First-principles data

| Formula | Method | Result |
|---|---|---|
| Al0.8125Ga0.1875As0.25Sb0.75/In0.0625Al0.75Ga0.1875Sb interface (substrate: GaSb(001)) | HSE06+SOC | electron barrier from the first layer into the second 0.144 eV; hole barrier from the first layer into the second -0.150 eV; calculated first layer's gap 1.32 eV; calculated second layer's gap 1.32 eV |
| YSe(100) on top of InSb(100) | r2SCAN+rVV10 | shortest distance across 2.99 Å; interface dipole -1.54 eV |
| RbNdS2(10-14) on top of In4Sn3O12(001) | r2SCAN+rVV10 | work of separation 1.50 J/m²; shortest distance across 2.33 Å; interface dipole -1.48 eV |
| Sb2Te3(0001) with a BeSe(110) overlayer | r2SCAN+rVV10 with HSE06 band edges | valence offset (film less substrate) -1.66 eV; conduction offset (film less substrate) 1.46 eV |